First-principles data

| crystal | space group | system | functional | result |
|---|---|---|---|---|
| HfZr<sub>3</sub>O<sub>8</sub> | P-4m2 | biaxial ε<sub>∥</sub> = +1.5%, (001) plane | PBEsol | energy relative to the unstrained cell 8.292 meV/atom; mean in-plane stress, positive in tension 8.282 GPa |
| TlBiSeTe | R3m | -3% biaxial strain in the (0001) plane | PET-MAD-S 1.6 (machine-learned potential) | energy relative to the unstrained cell 8.548 meV/atom; mean in-plane stress, positive in tension -1.415 GPa |
| Ba<sub>2</sub>ZrTiO<sub>6</sub> | Fm-3m | uniaxial strain ε = -1.5% along [110] | LDA | energy relative to the unstrained cell 2.680 meV/atom; uniaxial stress, positive in tension -4.231 GPa |
| GaAlPSb | P3m1 | +3% biaxial strain in the (0001) plane | PBEsol | energy relative to the unstrained cell 16.66 meV/atom; mean in-plane stress, positive in tension 3.653 GPa |